Computed values

At the r2SCAN+rVV10 level, S7 W3 (space group Pmmn, No. 59) shows an E_form of -0.61 eV per atom.

According to r2SCAN, O4 Pd1 Ru2 (space group P2_1/c, No. 14) has an E_form of -0.86 eV per atom.

According to r2SCAN+rVV10, Bi1 F1 Mg2 Se3 (space group P1, No. 1) has an E_form of -1.54 eV per atom.

According to r2SCAN+rVV10, Al2 Mo1 Se4 (space group C2/c, No. 15) has an E_form of -0.74 eV per atom.

According to r2SCAN, Ag5 F12 H2 (space group C2/m, No. 12) has an E_form of -1.35 eV per atom.

According to r2SCAN, NiCuAg3 (space group P-3) has an E_form of 0.02 eV per atom.

According to r2SCAN, Th2TiWN6 (space group R3) has an E_form of -1.55 eV per atom.

According to r2SCAN, Ag38 Al5 Sc29 Ta8 (space group I-42m, No. 121) has an E_form of -0.23 eV per atom.

At the r2SCAN level, Co4 Fe1 Pb1 Y12 (space group Immm, No. 71) shows an E_form of -0.16 eV per atom.

At the r2SCAN+rVV10 level, Nb2 Te3 (space group P6_3/mmc, No. 194) shows an E_form of -0.44 eV per atom.

According to r2SCAN+U, Sr3Ni2O6 (space group R-3c) has an E_form of -2.21 eV per atom.

According to r2SCAN, YAu3O3 (space group C2) has an E_form of -1.43 eV per atom.

At the r2SCAN level, Hf1 Ni9 Ti2 (space group P6_3/mmc, No. 194) shows an E_form of -0.46 eV per atom.

According to r2SCAN, Ge1 Li1 Mn1 (space group F-43m, No. 216) has an E_form of -0.18 eV per atom.

At the r2SCAN level, As1 Cs5 I3 K1 (space group C2/m, No. 12) shows an E_form of -1.23 eV per atom.

According to r2SCAN, Mn4 Ta3 Zr1 (space group Im-3m, No. 229) has an E_form of -0.04 eV per atom.